Q: What does DFT-r2SCAN give for Ru2InSn (P4/mmm)?
A: The electronic density of states N(EF) with SO coupling is 0.32 per eV per atom.

Q: What does DFT-r2SCAN give for the 193Ir nuclear gamma resonance (NGR) spectrum of Ir5Pu2B4 (Fmmm, #69)?
A: The average isomer shift relative to Ir metal is 0.31 mm/s.